First-principles data

BaCuPd<sub>2</sub>F<sub>8</sub> (space group P-1) by r2SCAN meta-GGA (remark: without LO-TO splitting) → top zone-centre optical mode 545 1/cm
Y2WO6 (space group P2/c), at 300 K by r2SCAN meta-GGA → intragranular κ<sub>lat</sub> along the a axis (grain size 100 nm) 3.0 W m⁻¹ K⁻¹, lattice thermal conductivity along the b axis within a single 100 nm grain 3.6 W m⁻¹ K⁻¹, κ<sub>L</sub> along c in a single 100 nm grain 2.9 W m⁻¹ K⁻¹
orthorhombic-I ZrO<sub>2</sub>, T = 600 K by r2SCAN meta-GGA → lattice component of thermal conductivity (κ<sub>l</sub>) 5.5 W m⁻¹ K⁻¹, k<sub>L</sub> (no isotope scattering) 5.6 W m⁻¹ K⁻¹, lattice thermal conductivity at a grain size of 100 nm 4.4 W m⁻¹ K⁻¹, phonon thermal diffusivity 1.6 mm²/s, isochoric heat capacity per unit volume 3.39 MJ/(m³ K), heat-capacity-weighted mean anharmonic linewidth relative to frequency (%) 3.8
CrW<sub>2</sub>Te<sub>2</sub>Se<sub>4</sub> (space group Pc), T = 300 K by r²SCAN+rVV10 → phonon frequency below which 50% of the heat is carried for a grain size of 100 nm 73 1/cm, phonon frequency below which 90% of the heat is carried for a grain size of 100 nm 114 1/cm
ZnInAlTe<sub>3</sub>Se (space group P1) by r²SCAN+rVV10 and r²SCAN → maximum longitudinal piezoelectric modulus e 0.16 C/m2, maximum longitudinal piezoelectric strain coefficient 3.0 pC/N, max. piezo charge constant d (shear mode) 6.0 pC/N, absolute value of the hydrostatic piezoelectric charge coefficient 0.3 pC/N, maximum longitudinal piezoelectric voltage coefficient 31.1 mV m/N, largest electromechanical coupling k_t² 0.4 %
SrCaN<sub>4</sub> (space group C2) by r2SCAN meta-GGA → phonon cutoff frequency 1544 1/cm, average phonon frequency 367 1/cm, Θ<sub>D</sub> from the first moment of the phonon DOS 704 K, largest phonon band gap 978 1/cm, zero-point energy (ZPE) 68.3 meV per atom, mass-specific isochoric heat capacity at 298 K 0.647 J/(g K)
Sn<sub>3</sub>GeS<sub>4</sub> (space group Pm) by r²SCAN+rVV10 and r²SCAN → elastic modulus c<sub>11</sub> 37.7 GPa, elastic modulus c<sub>12</sub> 34.8 GPa, elastic modulus c<sub>13</sub> 17.3 GPa, elastic modulus c<sub>22</sub> 87.1 GPa, elastic modulus c<sub>23</sub> 16.6 GPa, elastic modulus c<sub>33</sub> 51.7 GPa
Ag2CuTaTe4 (space group P-42m), CB electrons by r²SCAN + spin-orbit coupling (remark: The undoped crystal's own electrons and holes change the coefficient by 10 μV/K or more up to 10¹⁸ per cm³ at 900 K, and the second set's often at heavier doping and lower temperature too. Those values hang on the gap, and on giving electrons and holes the same relaxation time. r2SCAN usually makes a gap too narrow. HSE06 gives these bands a gap of 1.63 eV) → peak τ-scaled power factor σS²/τ at 300 K 11 ×10¹⁰ W/(m K² s), peak τ-scaled power factor σS²/τ at 600 K 23 ×10¹⁰ W/(m K² s), peak τ-scaled power factor σS²/τ at 900 K 29 ×10¹⁰ W/(m K² s)